## MgCdTe2 (P4/mmm, No. 123)
MACE-MPA-0 (machine-learned potential) results
Hill-averaged shear modulus G_H: 20.39 GPa
Young's modulus E in the Hill approximation: 52.92 GPa
c11: 71.72 GPa
c12: 32.22 GPa
c13: 28.26 GPa
c33: 71.50 GPa

## WMn2AlB4 (Pmmm, No. 47), lattice fixed to that of CrMn2AlB4
MACE-MPA-0 (machine-learned potential) results
Hill-averaged shear modulus G_H: 181.7 GPa
Young's modulus E in the Hill approximation: 460.7 GPa
polycrystalline Poisson's ratio ν (Hill average): 0.268
v_L (polycrystal): 8.055 km/s
aggregate shear-wave velocity V_S: 4.538 km/s
θ_D^el: 734.8 K

## Ta8Sb (I4/mmm, No. 139)
PET-OMat-S (machine-learned potential) results
remark: doubtful: the cell is unstable against strain in DFT
Hill-averaged shear modulus G_H: 53.29 GPa
Young's modulus E in the Hill approximation: 144.9 GPa
c11: 217.1 GPa
c12: 169.0 GPa
c13: 132.5 GPa
c33: 243.8 GPa

## In5Ga3P8 (C2/m, No. 12)
MACE-MPA-0 (machine-learned potential) results
Hill-averaged shear modulus G_H: 41.97 GPa
Young's modulus E in the Hill approximation: 108.7 GPa
polycrystalline Poisson's ratio ν (Hill average): 0.295
v_L (polycrystal): 5.115 km/s
aggregate shear-wave velocity V_S: 2.758 km/s
θ_D^el: 341.1 K

## NaNbO2 (P-6m2)
MACE-MPA-0 (machine-learned potential) results
Hill-averaged shear modulus G_H: 60.78 GPa
Young's modulus E in the Hill approximation: 159.3 GPa
c11: 324.0 GPa
c12: 119.8 GPa
c13: 34.97 GPa
c33: 259.7 GPa

## Li2HfF6 (P-31m, No. 162)
WC results
Hill-averaged shear modulus G_H: 40.04 GPa
Young's modulus E in the Hill approximation: 98.88 GPa
c11: 104.5 GPa
c12: 29.93 GPa
c13: 44.20 GPa

## W2Hf2C3 (C2/m, No. 12)
PET-OMat-S (machine-learned potential) results
Hill-averaged shear modulus G_H: 134.3 GPa
Young's modulus E in the Hill approximation: 337.6 GPa
polycrystalline Poisson's ratio ν (Hill average): 0.257
v_L (polycrystal): 5.402 km/s
aggregate shear-wave velocity V_S: 3.092 km/s
θ_D^el: 436.7 K

## CuNiPt2 (P-1, No. 2)
EAM (force field) results
Hill-averaged shear modulus G_H: 51.24 GPa
Young's modulus E in the Hill approximation: 141.7 GPa
polycrystalline Poisson's ratio ν (Hill average): 0.383
v_L (polycrystal): 4.009 km/s
aggregate shear-wave velocity V_S: 1.748 km/s
θ_D^el: 252.0 K